| formula | symmetry | system | functional | remark | result |
|---|---|---|---|---|---|
| BaAg4Sb2 | P42/mnm | (100) surface, 12.7 Å film | HSE06 hybrid DFT | - | work function 4.23 eV |
| Ir<sub>2</sub>Ru<sub>7</sub>Nb<sub>3</sub> | P-4m2 | - | r2SCAN+SOC | - | density of states within about 0.4 eV of the Fermi level 0.938 states/eV per atom |
| Sn<sub>2</sub>Hf<sub>3</sub>S<sub>3</sub>Se<sub>7</sub> | P3m1 | substitutional Sb impurity at the S site (site 2 of 3), site fraction 1/9 | HSE06+D3(BJ) | doubtful: it includes the strain energy of another functional's geometry | substitution energy 3.71 eV |
| Ir2CoPt | P4mm | (110) surface, 7.6 Å film | r2SCAN meta-GGA | - | density of states within about 0.2 eV of the Fermi level 1.257 states/eV per atom; spin polarisation near the Fermi level -9.10 %; largest spin moment on one atom 2.125 μB |